Simulation summary

With PBE, we obtain for the (11-20) surface of YAuGe (P63mc) (6.7 Å film) a mean distance to the nearest neighbour of 2.773 Å, a distance between the film's outermost nuclei of 5.012 Å and a shortest distance between two atoms of 2.670 Å.